Task: estimate the PBE result for the NbWMo₂ (010) surface (Cmm2) (6.8 Å film).
Answer: calculated band-gap energy 0.00 eV

Task: estimate the PBE result for a neutral B monovacancy (VB) in LiBC (P6₃/mmc) (54-atom cell).
Answer: average outward relaxation of the first-neighbor shell around the defect 0.170 Å and largest displacement magnitude among host-lattice atoms 0.170 Å

Task: estimate the PBE result for ZnSiBi₂ (R3m).
Answer: near-Fermi-level density of states (DOS, window half-width ≈ 0.2 eV) 0.265 states/eV per atom and ⟨vF⟩ 4.931 10⁵ m/s

Task: estimate the PBEsol+D3(BJ)+U result for a N substitutional on S (NS) in sphalerite (ZnS) (1 in 16).
Answer: calculated largest gap near EF 2.243 eV and calculated HOMO-LUMO energy gap ΔEHL 0.000 eV
In experiments on undoped ZnS (cubic, F-43m), the band gap is 3.68 eV (298 K).

Task: estimate the revPBE+D3(BJ) result for a nanosheet of ordered In₀.₅Ga₀.₅Se (R3m) (2 layers) (remark: doubtful).
Answer: CBM depth below vacuum 4.11 eV

Q: What does PBE give for KMgP (Cmme) (under -4.5% of biaxial strain in the (110) plane (on the ordered crystal's own axes))?
A: The calculated largest gap near EF is 1.911 eV and the calculated HOMO-LUMO energy gap ΔEHL is 1.911 eV.

Q: What does LDA give for a (100)-oriented film of Ga₂Al₂P₃Cl₃ (about 10 Å thick (on the ordered crystal's own axes), with As for the outermost P)?
A: The CBM depth below vacuum is 4.26 eV.

Q: What does r2SCAN give for Ca10ZnCdO12 (C2/m)?
A: The formation energy referenced to the P2/m phases of Ca₅ZnO₆ and Ca₅CdO₆ is 1.834 meV per atom.